an O dangling bond (backed by one Si) near the interface of SiO2 on Si(001) under 1.5% biaxial tension (5.4 Å into a-SiO$_{2}$ from interface 1, E$_{F}$ = E$_{VBM}$(Si), H$_{2}$ molecule reference) was studied in HISS (remark: one site in one model; not checked against measurements), where its formation energy in charge state 0, referenced to the H-passivated site equals 3.15 eV and its formation energy in charge state -1, referenced to the H-passivated site equals 3.24 eV.

an O dangling bond (backed by one Al) near the interface of amorphous Al2O3 on monolayer WSe2 (1.0 Å into the amorphous Al2O3 from interface 2, Fermi level at the VBM of monolayer WSe2, against H2 molecules) was studied in HSE06+D3(BJ) (remark: one site in one model; a nearby site is lower; a lower state of another sort isn't counted; the defect moves or rebonds away from this site; not checked against measurements), where its formation energy in charge state -1, referenced to the H-passivated site equals 2.59 eV.

Within HISS, an As dangling bond (backed by three Ga) near the interface of HfO2 on GaAs(110) (1.1 Å into the GaAs from interface 2, the lower (110) face of GaAs against HfO2, Fermi level at the VBM of GaAs, against H2 molecules) (remark: one site in one model; not checked against measurements) is found to have a formation energy in charge state +1, referenced to the H-passivated site of 1.43 eV, a formation energy in charge state 0, referenced to the H-passivated site of 0.81 eV and a formation energy in charge state -1, referenced to the H-passivated site of 1.14 eV.

Within r2SCAN, a Si dangling bond (backed by three N) near the interface of SiO2 on Si3N4 (2.0 Å into the amorphous Si3N4 from interface 1, Fermi level at the VBM of amorphous Si3N4, against H2 molecules) (remark: one site in one model; not checked against measurements) is found to have a formation energy in charge state +1, referenced to the H-passivated site of 1.36 eV, a formation energy in charge state 0, referenced to the H-passivated site of 1.78 eV and a formation energy in charge state -1, referenced to the H-passivated site of 3.99 eV.

•Si≡(Ge,O,Si) dangling bond near the interface of the HfO$_{2}$/SiO$_{2}$/Si$_{0.5}$Ge$_{0.5}$(001) stack with the Si$_{0.5}$Ge$_{0.5}$ strained to Si (0.4 Å into the Si0.5Ge0.5 from interface 4, the lower (001) face of Si0.5Ge0.5 against SiO2, Fermi level at the VBM of Si0.5Ge0.5, against H2 molecules) was studied in HISS (remark: one site in one model; not checked against measurements), where its formation energy in charge state +1, referenced to the H-passivated site equals 1.53 eV, its formation energy in charge state 0, referenced to the H-passivated site equals 1.45 eV and its formation energy in charge state -1, referenced to the H-passivated site equals 2.29 eV.

Within r2SCAN, a Si dangling bond (backed by three Si) near the interface of Al2O3/SiO2 on Si(001) (0.7 Å into the Si from interface 4, the lower (001) face of Si against SiO2, Fermi level at the VBM of Si, against H2 molecules) (remark: one site in one model; not checked against measurements) is found to have a formation energy in charge state +1, referenced to the H-passivated site of 1.27 eV, a formation energy in charge state 0, referenced to the H-passivated site of 1.04 eV and a formation energy in charge state -1, referenced to the H-passivated site of 1.66 eV.

Within HSE06, a Si dangling bond back-bonded to three Si atoms near the Al$_{2}$O$_{3}$/Si(001) interface (0.9 Å into the Si from interface 1, the upper (001) face of Si against Al2O3, Fermi level at the VBM of Si, against H2 molecules) (remark: one site in one model; not checked against measurements) is found to have a formation energy in charge state +1, referenced to the H-passivated site of 0.84 eV, a formation energy in charge state 0, referenced to the H-passivated site of 0.89 eV and a formation energy in charge state -1, referenced to the H-passivated site of 1.48 eV.

a near-interface Ga dangling bond with three N back-bonds at SiO$_{2}$ on both polar faces of Al$_{0.25}$Ga$_{0.75}$N (0.6 Å into the Al0.25Ga0.75N from interface 1, the metal face, (0001), of Al0.25Ga0.75N against SiO2, Fermi level at the VBM of Al0.25Ga0.75N, against H2 molecules) was studied in HSE06 (remark: one site in one model; not checked against measurements), where its formation energy in charge state +1, referenced to the H-passivated site equals -2.01 eV, its formation energy in charge state 0, referenced to the H-passivated site equals 1.07 eV and its formation energy in charge state -1, referenced to the H-passivated site equals 4.80 eV.

Within HISS, a C dangling bond (backed by three Si) near the interface of SiO2 on the polar faces of 4H-SiC (model 3) (1.0 Å into the 4H-SiC from interface 2, the C face, (000-1), of 4H-SiC against SiO2, Fermi level at the VBM of 4H-SiC, against H2 molecules) (remark: one site in one model; not checked against measurements) is found to have a formation energy in charge state +1, referenced to the H-passivated site of 2.34 eV, a formation energy in charge state 0, referenced to the H-passivated site of 2.26 eV and a formation energy in charge state -1, referenced to the H-passivated site of 4.58 eV.

Within HSE06, an O3≡Si• dangling bond near the SiO$_{2}$/Si$_{0.75}$Ge$_{0.25}$(110) interface, with the Si$_{0.75}$Ge$_{0.25}$ pseudomorphically strained to Si (4.3 Å into the amorphous SiO2 from interface 2, Fermi level at the VBM of Si0.75Ge0.25, against H2 molecules) (remark: one site in one model; not checked against measurements) is found to have a formation energy in charge state +1, referenced to the H-passivated site of 1.41 eV, a formation energy in charge state 0, referenced to the H-passivated site of 1.98 eV and a formation energy in charge state -1, referenced to the H-passivated site of 3.71 eV.

Within HSE06, a (Si2Ga)≡N• dangling bond near the Si$_{3}$N$_{4}$/polar GaN interfaces (1.4 Å into the amorphous Si3N4 from interface 1, the Ga face, (0001), of GaN against Si3N4, Fermi level at the VBM of GaN, against H2 molecules) (remark: one site in one model; not checked against measurements) is found to have a formation energy in charge state 0, referenced to the H-passivated site of 2.69 eV and a formation energy in charge state -1, referenced to the H-passivated site of 3.30 eV.

a near-interface Si dangling bond with three N back-bonds at Si$_{3}$N$_{4}$ on both polar faces of Al$_{0.25}$Ga$_{0.75}$N (1.0 Å into the amorphous Si3N4 from interface 2, the N face, (000-1), of Al0.25Ga0.75N against Si3N4, Fermi level at the VBM of Al0.25Ga0.75N, against H2 molecules) was studied in HISS (remark: one site in one model; not checked against measurements), where its formation energy in charge state +1, referenced to the H-passivated site equals -1.81 eV, its formation energy in charge state 0, referenced to the H-passivated site equals 1.77 eV and its formation energy in charge state -1, referenced to the H-passivated site equals 5.79 eV.

Within HISS, a Si dangling bond (backed by three Si) near the interface of HfO2/nitrided SiO2 on Si(001) (1.1 Å into the Si from interface 1, the upper (001) face of Si against SiO2, Fermi level at the VBM of Si, against H2 molecules) (remark: one site in one model; not checked against measurements) is found to have a formation energy in charge state +1, referenced to the H-passivated site of 0.23 eV, a formation energy in charge state 0, referenced to the H-passivated site of 0.79 eV and a formation energy in charge state -1, referenced to the H-passivated site of 1.84 eV.

three-coordinated Ge defect (2 × Ge, 1 × O neighbors) near the interface of Ge(001) with Al$_{2}$O$_{3}$ (0.8 Å into the Ge from interface 1, the upper (001) face of Ge against Al2O3, Fermi level at the VBM of Ge, against H2 molecules) was studied in HSE06 (remark: one site in one model; not checked against measurements), where its formation energy in charge state +1, referenced to the H-passivated site equals 1.19 eV, its formation energy in charge state 0, referenced to the H-passivated site equals 0.83 eV and its formation energy in charge state -1, referenced to the H-passivated site equals 0.93 eV.

an As dangling bond (backed by two Ga and one In) near the interface of Al2O3 on In0.5Ga0.5As(110) (0.6 Å into the In0.5Ga0.5As from interface 1, the upper (110) face of In0.5Ga0.5As against Al2O3, Fermi level at the VBM of In0.5Ga0.5As, against H2 molecules) was studied in HSE06 (remark: one site in one model; the defect moves or rebonds away from this site; a charge may be bound only by the small cell; not checked against measurements), where its formation energy in charge state 0, referenced to the H-passivated site equals -0.16 eV.

a threefold-coordinated O with a dangling bond (bonded to three Hf) near the a-HfO$_{2}$/monolayer-WS$_{2}$ interface (1.5 Å into the amorphous HfO2 from interface 2, Fermi level at the VBM of monolayer WS2, against H2 molecules) was studied in HISS (remark: one site in one model; the defect moves or rebonds away from this site; not checked against measurements), where its formation energy in charge state +1, referenced to the H-passivated site equals 2.38 eV.

three-coordinated Si defect (2 × Si, 1 × O neighbors) near the interface of Si(001) with HfO$_{2}$ (0.6 Å into the Si from interface 2, the lower (001) face of Si against HfO2, Fermi level at the VBM of Si, against H2 molecules) was studied in r2SCAN (remark: one site in one model; not checked against measurements), where its formation energy in charge state +1, referenced to the H-passivated site equals 1.27 eV, its formation energy in charge state 0, referenced to the H-passivated site equals 1.27 eV and its formation energy in charge state -1, referenced to the H-passivated site equals 2.02 eV.

A Si dangling bond (backed by three Si, a model of the Pb1 centre) near the interface of (001) silicon with a Si$_{4}$O$_{5}$N$_{2}$ overlayer (Si side, 1.1 Å from interface 2, Fermi level at the top of the Si valence band, w.r.t. H$_{2}$ molecules) was studied in HSE06 (remark: one site in one model; not checked against measurements), where its formation energy in charge state +1, referenced to the H-passivated site equals 0.94 eV, its formation energy in charge state 0, referenced to the H-passivated site equals 1.06 eV and its formation energy in charge state -1, referenced to the H-passivated site equals 2.19 eV.

a Ge dangling bond back-bonded to three Ge atoms near the HfO$_{2}$/Ge(001) interface (0.6 Å into the Ge from interface 2, the lower (001) face of Ge against HfO2, Fermi level at the VBM of Ge, against H2 molecules) was studied in r2SCAN (remark: one site in one model; not checked against measurements), where its formation energy in charge state +1, referenced to the H-passivated site equals 1.30 eV, its formation energy in charge state 0, referenced to the H-passivated site equals 0.80 eV and its formation energy in charge state -1, referenced to the H-passivated site equals 0.56 eV.

Within HISS, an N dangling bond (backed by three Ga) near the interface of Al2O3 on GaN(0001) (1.3 Å into the GaN from interface 2, the N face, (000-1), of GaN against Al2O3, Fermi level at the VBM of GaN, against H2 molecules) (remark: one site in one model; not checked against measurements) is found to have a formation energy in charge state 0, referenced to the H-passivated site of 2.58 eV and a formation energy in charge state -1, referenced to the H-passivated site of 4.36 eV.

an O dangling bond (backed by one Si) near the interface of amorphous SiO$_{2}$ on monolayer MoS$_{2}$ (1.5 Å into the amorphous SiO2 from interface 1, Fermi level at the VBM of monolayer MoS2, against H2 molecules) was studied in HSE06+D3(BJ) (remark: one site in one model; not checked against measurements), where its formation energy in charge state -1, referenced to the H-passivated site equals 3.21 eV.

a Ge dangling bond (backed by two Ge and one O) near the interface of GeO2 on Ge(001) (0.8 Å into the Ge from interface 1, Fermi level at the VBM of Ge, against H2 molecules) was studied in r2SCAN (remark: one site in one model; not checked against measurements), where its formation energy in charge state +1, referenced to the H-passivated site equals 0.89 eV, its formation energy in charge state 0, referenced to the H-passivated site equals 0.64 eV and its formation energy in charge state -1, referenced to the H-passivated site equals 0.69 eV.

Within r2SCAN, an N DB with two Si back bonds near the Si$_{3}$N$_{4}$/(111) Si interface (0.8 Å into a-Si$_{3}$N$_{4}$ from interface 1, E$_{F}$ = E$_{VBM}$(Si), H$_{2}$ molecule reference) (remark: one site in one model; not checked against measurements) is found to have a formation energy in charge state 0, referenced to the H-passivated site of 1.84 eV and a formation energy in charge state -1, referenced to the H-passivated site of 1.96 eV.

Within HISS, a Ge dangling bond (backed by two Si and one Ge) near the interface of SiO2 on relaxed Si0.5Ge0.5(001) (0.5 Å into the Si0.5Ge0.5 from interface 2, Fermi level at the VBM of Si0.5Ge0.5, against H2 molecules) (remark: one site in one model; not checked against measurements) is found to have a formation energy in charge state +1, referenced to the H-passivated site of 1.48 eV, a formation energy in charge state 0, referenced to the H-passivated site of 1.10 eV and a formation energy in charge state -1, referenced to the H-passivated site of 1.54 eV.